Computed values

BEEF-vdW run on 4H-SnS2, Cd-for-Sn substitution, 1 in 18 finished: total magnetization of the cell = 2.001 μB, maximum local spin moment = 0.186 μB
r²SCAN run on MgZnS2 (space group P-4m2), As substituting for S, 1 in 16 finished: total magnetization of the cell = 1 μB, maximum local spin moment = 0.379 μB
N12 run on SnWS4 (space group No. 164), P-for-S substitution (site 3 of 4), 1 in 24 (remark: doubtful) finished: total magnetization of the cell = 0.106 μB, maximum local spin moment = 0.016 μB
r²SCAN run on HfTiO4 (space group Pnc2), neutral Ti vacancy, 24-atom cell finished: total magnetization of the cell = 4 μB, maximum local spin moment = 0.730 μB
r²SCAN run on Mn3Nb2Ge (space group No. 166), neutral Mn vacancy, 24-atom cell (remark: doubtful) finished: total magnetization of the cell = 18.79 μB
r2SCAN+rVV10 run on Na2SO3 (space group No. 147), neutral Na vacancy (site 1 of 3), 36-atom cell finished: total magnetization of the cell = 1 μB, maximum local spin moment = 0.034 μB
r²SCAN run on stannite-type ZnCu2GeTe4, vanadium-for-Ge substitution, 1 in 5 (remark: doubtful: the moment doesn't fit the electron count, so bands are partly filled on this k-mesh) finished: total magnetization of the cell = 1.75 μB, maximum local spin moment = 2.095 μB
r²SCAN run on AlFeCrHf (space group No. 216), neutral Hf vacancy, 32-atom cell (remark: doubtful) finished: total magnetization of the cell = 16 μB, maximum local spin moment = 3.179 μB
HSE06 run on MoHfO4 (space group No. 65), neutral Mo vacancy, 24-atom cell finished: total magnetization of the cell = 2 μB, maximum local spin moment = 1.275 μB
LDA+U run on CuNa4KO2Se (space group No. 123), Sb-for-Se substitution, 1 in 4 (remark: doubtful) finished: total magnetization of the cell = 0.333 μB, maximum local spin moment = 0.195 μB
LDA run on FeC6N6H8O2 (space group No. 12), F-for-O substitution, 1 in 4 finished: total magnetization of the cell = 7.001 μB, maximum local spin moment = 3.320 μB
HISS run on UWB4 (space group Cmmm), neutral W vacancy, 24-atom cell (remark: doubtful) finished: total magnetization of the cell = 6.905 μB
PBEsol+SOC run on cubic ZrBaO3, P-for-O substitution, 1 in 24 finished: total magnetization of the cell = 0.999 μB, maximum local spin moment = 0.301 μB, magnitude of the largest atomic orbital magnetic moment = 0.001 μB
GGA-PBEsol run on ordered Mg1.5Zn0.5SnO4 (space group No. 44), neutral Zn on the Sn site, 28-atom cell finished: total magnetization of the cell = 2 μB, maximum local spin moment = 0.320 μB
r²SCAN run on MgO2 (space group No. 205), Rh-for-Mg substitution, 1 in 8 finished: total magnetization of the cell = 1 μB, maximum local spin moment = 0.712 μB
TM run on TaMnPt2 (space group P4/mmm), Nb substituting for Ta, 1 in 8 finished: total magnetization of the cell = 15.62 μB, maximum local spin moment = 2.676 μB
TM run on ε-MoO3, Lu-for-Mo substitution, 1 in 8 finished: total magnetization of the cell = 3 μB, maximum local spin moment = 1.210 μB
PBEsol+D3(BJ) run on ordered Sn0.75Ge0.25O2 (space group No. 47), N-for-O substitution (site 4 of 4), 1 in 16 finished: total magnetization of the cell = 1 μB, maximum local spin moment = 0.737 μB
r²SCAN run on Bi2SrO4 (space group No. 12), Pd-for-Bi substitution (site 2 of 2), 12.5% Pd finished: total magnetization of the cell = 1 μB, maximum local spin moment = 0.397 μB
LDA run on ordered Sc0.25In0.25Al0.5N (space group No. 156), neutral In vacancy, 32-atom cell finished: total magnetization of the cell = 2.904 μB, maximum local spin moment = 0.588 μB
r²SCAN run on Al2GaIn4P7 (space group No. 44), neutral Al vacancy (site 1 of 2), 28-atom cell finished: total magnetization of the cell = 1 μB, maximum local spin moment = 0.206 μB
GGA-PBEsol run on ordered In0.6Ga0.4N (space group No. 160), neutral In vacancy (site 1 of 3), 30-atom cell finished: total magnetization of the cell = 2.937 μB, maximum local spin moment = 0.593 μB
GGA-PBEsol run on GaIn6PAs6 (space group No. 8), Sn-for-As substitution (site 2 of 6), 1 in 18 (remark: doubtful: the moment doesn't fit the electron count, so bands are partly filled on this k-mesh) finished: total magnetization of the cell = 0.591 μB, maximum local spin moment = 0.063 μB
LDA run on MnFe2Al (space group I4/mmm), Au substituting for Fe, 1 in 16 (remark: doubtful: the moment doesn't fit the electron count, so bands are partly filled on this k-mesh) finished: total magnetization of the cell = 2.007 μB, maximum local spin moment = 2.291 μB